crystal; symmetry; system; theory; remark; result
WCrFe; Imma, #74; W-site Nb, 1 of 12 replaced; DFT-LDA; -; DOS within ~0.4 eV of EF 1.222 states/eV per atom
LaIrPtGa2; Cmme, #67; Ga-site Ge (5-fold site), 1 of 12 replaced; optB88-vdW; -; DOS within ~0.4 eV of EF 0.523 states/eV per atom
ordered In1.5Al0.5NAs; Pm, #6; -; r²SCAN; -; DOS within ~0.4 eV of EF 0.093 states/eV per atom
ordered TaW0.5Mo0.5S4; P3m1, #156; -; r²SCAN; -; DOS within ~0.4 eV of EF 0.317 states/eV per atom
Ta4Nb3W; P4/mmm; neutral Nb-on-Ta antisite (14-fold site), 32-atom cell; GGA-PBEsol; -; DOS within ~0.4 eV of EF 1.231 states/eV per atom
LaHg2Tl; Fm-3m, #225; neutral antisite Tl on the La sublattice, periodic cell with 32 atoms; r²SCAN; -; DOS within ~0.4 eV of EF 0.425 states/eV per atom
RuWO5; Pmma, #51; neutral O vacancy (next to 2 Ru), periodic cell with 28 atoms; HSE; -; DOS within ~0.4 eV of EF 0.225 states/eV per atom
Ta2Mo2CN; P-3m1, #164; C-site O, 1 of 4 replaced; r²SCAN; -; DOS within ~0.4 eV of EF 0.593 states/eV per atom
Be2Hf; P6/mmm, #191; Be-site As, 1 of 24 replaced; HSE; -; DOS within ~0.4 eV of EF 0.362 states/eV per atom
HfWTi2O8; P-4m2; Mo substituting for W, 1 in 4; GGA-PBEsol; -; DOS within ~0.4 eV of EF 0.201 states/eV per atom
Nb3MoCoNiCu2; Pmm2; -; r²SCAN; -; "DOS within ~0.4 eV of EF 0.805 states/eV per atom; spin polarization around the Fermi energy 2.82 %; largest atomic spin magnetic moment 1.448 μ_B; formation energy referenced to the P4mm phases of Nb3MoCo2Cu2 and Nb3MoNi2Cu2 -23.04 meV per atom"
GeSbTe3; -; Ge-site As in a sheet, 14.3% As-doped; r²SCAN; -; DOS within ~0.4 eV of EF 0.492 states/eV per atom
molybdenum; Im-3m, #229; substitutional Rh, 1 of 32 replaced; r²SCAN; -; DOS within ~0.4 eV of EF 0.673 states/eV per atom
Pd5SnGe; P4/mmm; neutral Pd vacancy (11-fold site), 28-atom cell; r2SCAN+D3(BJ)-ATM; -; DOS within ~0.4 eV of EF 0.234 states/eV per atom
Zr3RuRh2; P4/mmm; -; HSE; -; DOS within ~0.4 eV of EF 0.626 states/eV per atom
Au4Zn3In; P4/mmm; neutral Zn vacancy (site 2 of 3), 32-atom cell; r2SCAN+SOC; doubtful; DOS within ~0.4 eV of EF 0.264 states/eV per atom
ordered Nb0.6Ta0.4N; Cm, #8; -; rSCAN; -; DOS within ~0.4 eV of EF 0.097 states/eV per atom
Ta5MoN6; P31m, #157; N-site As (next to 5 Ta), 1 of 18 replaced; HSE; -; DOS within ~0.4 eV of EF 0.208 states/eV per atom
NbW2S5Te; Cm, #8; S-site As (site 2 of 5), 10% As-doped; rVV10; -; DOS within ~0.4 eV of EF 0.514 states/eV per atom
Ti6C5F; C2/m; N substituting for C (site 2 of 3), 1 in 20; BEEF-vdW; -; DOS within ~0.4 eV of EF 0.340 states/eV per atom
Fe3Pt4Ni; Pmma; Cu substituting for Fe (site 2 of 3), 1 in 12; BLYP; doubtful: the cells may differ in a second way, such as a distortion that only some of them made, so their differences needn't come from the stated change; DOS within ~0.4 eV of EF 0.864 states/eV per atom
NbVAs2Te2; C2/c, #15; -; r²SCAN; -; "DOS within ~0.4 eV of EF 0.431 states/eV per atom; spin polarization around the Fermi energy 40.10 %; largest atomic spin magnetic moment 1.786 μ_B; formation energy referenced to the Immm phases of NbAsTe and VAsTe -16.65 meV per atom"
Zr2NbSe6; -; Se-site I (next to 1 Nb and 2 Zr) in a sheet, 1 of 18 replaced; HSEsol; doubtful: the cells may differ in a second way, such as a distortion that only some of them made, so their differences needn't come from the stated change; DOS within ~0.4 eV of EF 0.324 states/eV per atom
Al5N4P; I-4m2, #119; neutral N vacancy (site 1 of 2), periodic cell with 50 atoms; r²SCAN; -; DOS within ~0.4 eV of EF 0.100 states/eV per atom